Computed values

Q: What does r2SCAN give for CsYTe2 (space group P-3m1) (remark: without LO-TO splitting)?
A: The highest optical phonon frequency at Γ is 180 1/cm.

Task: estimate the LDA (VWN)+SOC result for 1T-tantalum disulfide ((0001) biaxial strain, ε = -1.2%).
Answer: density of states within about 0.2 eV of the Fermi energy 0.492 states/eV per atom and average Fermi velocity 5.291 10⁵ m/s

Task: estimate the r2SCAN result for BaSr3SnGe3 (space group #25).
Answer: density of states within about 0.2 eV of the Fermi energy 0.300 states/eV per atom

Task: estimate the HSEsol+SOC result for Ru3RhSn8 (space group #89) ((100) plane strained biaxially by +2%, remaining dimensions unchanged).
Answer: density of states within about 0.4 eV of the Fermi energy 0.411 states/eV per atom, E_strained − E_unstrained 15.16 meV/atom and half-trace of the in-plane stress tensor (compression negative) 6.115 GPa